- HfSn2SiO8 [Pmmn]: PBEsol (remark: doubtful: a label or description may not fit the structure that was computed) ΔE relative to the Immm configuration -20.16 meV/atom